Computed values

Hf₀.₅Zr₀.₅O₂ (polar orthorhombic, No. 29) doped with Gd on 3.12% of cation sites and F on 1.56% of anion sites (at zero stress, single quasirandom Zr₁₆Hf₁₅GdO₆₃F supercell without domain walls, tensor axes: 1 long axis, 3 along P (P = 0 in fluorite)) was studied in r2SCAN+rVV10 (remark: not checked against measurements), where its elastic constant C11 equals 385 GPa, its elastic constant C22 equals 396 GPa, its elastic constant C33 equals 383 GPa, its elastic constant C23 equals 130 GPa, its elastic constant C13 equals 114 GPa and its elastic constant C12 equals 151 GPa. Within r2SCAN meta-GGA, polar orthorhombic (Pca21) Hf0.5Zr0.5O2 with Sc on 6.25% of the cation sites and F on 3.12% of the anion sites (stress-free, one quasi-random Hf15Zr15Sc2O62F2 cell, single domain, axis 1 the long one and 3 along the polarization as counted from fluorite) (remark: not checked against measurements) is found to have an elastic constant C11 of 365 GPa, an elastic constant C22 of 393 GPa, an elastic constant C33 of 390 GPa, an elastic constant C23 of 128 GPa, an elastic constant C13 of 104 GPa and an elastic constant C12 of 139 GPa. polar o-HfO₂ co-doped on the cation sublattice with La (6.25%) and Nb (6.25%) ((001)-oriented film, ε = 0% (biaxial), one Hf₂₈La₂Nb₂O₆₄ special quasirandom structure, monodomain, x1 along the long cell axis, x3 along P referenced to fluorite) was studied in DFT-LDA (remark: not checked against measurements), where its elastic constant C11 equals 393 GPa, its elastic constant C22 equals 403 GPa, its elastic constant C33 equals 379 GPa, its elastic constant C23 equals 142 GPa, its elastic constant C13 equals 129 GPa and its elastic constant C12 equals 164 GPa. Within HSE06 hybrid DFT, hexagonal wurtzite GaN containing scandium on 41.7% of cation sites, arranged as whole columns along [0001] (Ga₂₈Sc₂₀N₄₈ periodic cell, no epitaxial constraint, relaxed lattice, free of domain walls) (remark: not checked against measurements) is found to have an elastic constant C11 of 282 GPa, an elastic constant C12 of 143 GPa, an elastic constant C13 of 124 GPa, an elastic constant C33 of 220 GPa and an elastic constant C44 of 82 GPa. Hf₀.₅Zr₀.₅O₂ (polar orthorhombic, No. 29) doped with V on 6.25% of cation sites and N on 3.12% of anion sites (at zero stress, single quasirandom Hf₁₅Zr₁₅V₂O₆₂N₂ supercell without domain walls, tensor axes: 1 long axis, 3 along P (P = 0 in fluorite)) was studied in r2SCAN meta-GGA (remark: not checked against measurements), where its elastic constant C11 equals 291 GPa, its elastic constant C22 equals 380 GPa, its elastic constant C33 equals 379 GPa, its elastic constant C23 equals 124 GPa, its elastic constant C13 equals 84 GPa and its elastic constant C12 equals 112 GPa. wurtzite AlN with Lu on 4.17% of the cation sites (stress-free, one quasi-random Al46Lu2N48 cell, single domain) was studied in r2SCAN+rVV10 (remark: not checked against measurements), where its elastic constant C11 equals 387 GPa, its elastic constant C12 equals 140 GPa, its elastic constant C13 equals 113 GPa, its elastic constant C33 equals 357 GPa and its elastic constant C44 equals 116 GPa. Sc-substituted wurtzite AlN (45.8% cation-site substitution) (zero pressure, one Al₂₆Sc₂₂N₄₈ SQS, single-domain state) was studied in DFT (PBEsol), where its elastic constant C11 equals 281 GPa, its elastic constant C12 equals 162 GPa, its elastic constant C13 equals 140 GPa, its elastic constant C33 equals 107 GPa and its elastic constant C44 equals 110 GPa. Within DFT-LDA, B-doped polar orthorhombic ZrO₂ (Pca2₁) with B on 12.5% of cation sites and charge-compensating vacancies on 3.12% of O sites (at zero stress, single quasirandom Zr₂₈B₄O₆₂ supercell without domain walls, tensor axes: 1 long axis, 3 along P (P = 0 in fluorite)) (remark: not checked against measurements; the polar phase is strongly distorted) is found to have an elastic constant C11 of 313 GPa, an elastic constant C22 of 302 GPa, an elastic constant C33 of 349 GPa, an elastic constant C23 of 105 GPa, an elastic constant C13 of 111 GPa and an elastic constant C12 of 107 GPa.